Simulation summary

Formula & Space group & Functional & Remark & B/G & Longitudinal speed of sound [km/s] & Sound velocity v$_T$ (shear mode) [km/s] & Average elastic wave velocity v$_m$ [km/s] & Debye characteristic temperature [K] & Minimum phonon thermal conductivity [W m⁻¹ K⁻¹] \\
\hline
Hf4VIr3 & I4/mmm & DFT-r2SCAN & metallic, and in good metals electrons carry most of the heat & 2.89 & 4.15 & 2.02 & 2.27 & 261 & 0.68 \\
KLaTe$_2$ & No. 166 & r²SCAN+rVV10 & - & 1.66 & 3.32 & 1.92 & 2.13 & 188 & 0.35 \\
LaPd$_4$Cu & No. 65 & DFT-r2SCAN & metallic, and in good metals electrons carry most of the heat & 3.00 & 4.46 & 2.14 & 2.41 & 275 & 0.71 \\
SrAg3Au & I4mm & DFT-r2SCAN & metallic, and in good metals electrons carry most of the heat & 4.30 & 3.08 & 1.30 & 1.47 & 154 & 0.39 \\
Ti$_4$Ga$_2$CO & No. 164 & DFT-r2SCAN & metallic, and in good metals electrons carry most of the heat & 1.52 & 7.28 & 4.31 & 4.78 & 602 & 1.6 \\
Ba3Rh4Ga4 & I-43m & DFT-r2SCAN & metallic, and in good metals electrons carry most of the heat & 2.86 & 3.99 & 1.95 & 2.19 & 231 & 0.55 \\
InGaTe & No. 156 & r²SCAN+rVV10 & metallic, and in good metals electrons carry most of the heat & 1.68 & 3.15 & 1.81 & 2.01 & 200 & 0.42 \\
Sc$_3$CuSi$_3$ & No. 12 & DFT-r2SCAN & metallic, and in good metals electrons carry most of the heat & 1.46 & 7.38 & 4.41 & 4.88 & 566 & 1.4 \\
Pd$_3$Pt$_3$Zn$_2$ & No. 47 & DFT-r2SCAN & metallic, and in good metals electrons carry most of the heat & 4.18 & 4.26 & 1.81 & 2.05 & 249 & 0.73 \\
Ti4Ni2C & Fd-3m & DFT-r2SCAN & metallic, and in good metals electrons carry most of the heat & 2.03 & 7.23 & 3.94 & 4.39 & 555 & 1.5 \\
CaCrF$_5$ & No. 15 & r²SCAN+U & - & 2.28 & 6.40 & 3.37 & 3.76 & 464 & 1.3 \\
Zr$_3$RhAu$_2$Zn$_3$ & No. 189 & DFT-r2SCAN & metallic, and in good metals electrons carry most of the heat & 2.57 & 4.56 & 2.31 & 2.59 & 297 & 0.76 \\
C$_{30}$H$_{34}$O$_2$ & No. 2 & r²SCAN+rVV10 & - & 2.05 & 3.95 & 2.15 & 2.39 & 350 & 1.1 \\
Ba$_2$CaBi$_2$ & No. 36 & r²SCAN+rVV10 & - & 1.92 & 2.79 & 1.55 & 1.72 & 146 & 0.27 \\
Ta$_2$Nb$_3$Mo$_3$ & No. 71 & DFT-r2SCAN & metallic, and in good metals electrons carry most of the heat & 3.22 & 5.17 & 2.42 & 2.73 & 316 & 0.84 \\
C$_{16}$H$_{20}$Gd$_2$O$_{20}$S$_2$ & No. 2 & r²SCAN+rVV10 & - & 2.26 & 4.26 & 2.25 & 2.51 & 349 & 1.1 \\